DFT results

negatively charged NV center in cubic SiC with a back tin atom
functional: PBE (216 sites)
axial ZFS parameter: 961.6 MHz
rhombic ZFS parameter: 52.4 MHz
¹³C isotropic hyperfine constant a at the C1 site: 75.3 MHz
¹³C anisotropic hyperfine parameter b (C1 site): 22.1 MHz